Simulation summary

[GGA-PBEsol] In3AlP2As2 (C2), neutral Al vacancy, 32-atom cell, from the pure elements: formation energy = 4.06 eV
[GGA-PBEsol] YCu4Zn2 (I4/mmm), neutral copper vacancy (VCu), 28-atom supercell, elemental reference states: formation energy = 0.87 eV